First-principles data

compound  system  functional  remark  result
the gas-phase reaction Al(CH3CH(CH3)O)(CH3)2 + B(OH)(OSiH3)2 → Al(OB(OSiH3)2)(CH3)2 + CH3CH(CH3)OH  second reactant: a molecular model of boron's hydroxyl; surface modeled: silica  CCSD(T)//ωB97X-D3(BJ)  not checked against measurements; the new group bends back onto the metal, which a surface may not allow  reaction enthalpy at 298 K -30.0 kJ/mol
gas-phase reaction of TaBr5 with HN(CH3)2 to form Ta(N(CH3)2)Br4 by proton transfer and HBr elimination  -  PBE0-D3(BJ)//ωB97X-D3(BJ)  the same calculation in ωB97M-V missed its lab check on transition metals' reaction enthalpies  reaction enthalpy at 298 K 2.6 kJ/mol
the gas-phase protolysis RuF5 + HCl → RuClF4 + HF  -  PW6B95-D3(BJ)//ωB97X-D3(BJ)  the same calculation in ωB97M-V missed its lab check on transition metals' reaction enthalpies  reaction enthalpy at 298 K -66.2 kJ/mol
ligand-exchange pathway from Ta(CH3O)5 + Al(CH3)3 to Ta(CH3O)4(CH3) + Al(CH3O)(CH3)2 in the gas phase  -  ωB97M-V//ωB97X-D3(BJ)  not checked against measurements  reaction enthalpy at 298 K -1.9 kJ/mol; Gibbs energy of reaction at 100 °C and 1 bar -5.2 kJ/mol; Gibbs energy of reaction at 200 °C and 1 bar -6.4 kJ/mol; Gibbs energy of reaction at 300 °C and 1 bar -7.8 kJ/mol; Gibbs energy of reaction at 400 °C and 1 bar -9.2 kJ/mol